RPBE on rescaled rev-vdW-DF2 geometries gives Mo/Si-terminated tetragonal MoSi2(110) with one Mo atom at 2.3 Å depth replaced by In (remark: the same calculation in rev-vdW-DF2 missed its lab check on pure metals) a formation energy of substitutional In at the Mo site relative to InH3(g) − 3/2 H2(g) and Mo(s) of 2.73 eV and a segregation energy relative to the equivalent site 4.6 Å below the surface (negative if this site is favored) of -0.68 eV.